DFT results

Task: estimate the r2SCAN result for tetragonal Cd2Cu3Co3N2 (P-4m2, no. 115) (+2.4% biaxial strain in the (001) plane).
Answer: calculated band gap 0.00 eV

Q: What does HSE06@PBE give for LaBi3O8 (Cm) (+1.5% biaxial strain in the (100) plane)?
A: The calculated band gap is 1.83 eV.

In experiments on AlSb (F-43m), the band gap is 1.63 eV (300 K, bulk).
Task: estimate the WC result for orthorhombic AlSb (Cmcm, no. 63).
Answer: calculated band gap 0.00 eV

Task: estimate the LDA result for Hf3Nb3Si2 (R32).
Answer: calculated band gap 0.00 eV